r2SCAN with HSE06 band edges run on rutile (TiO2), Cl at the O position (Cl(O)) (remark: a further charge may be stable; this method missed its lab check) finished: maximum stable charge state = 1 e, lowest stable charge state q = 0.00 e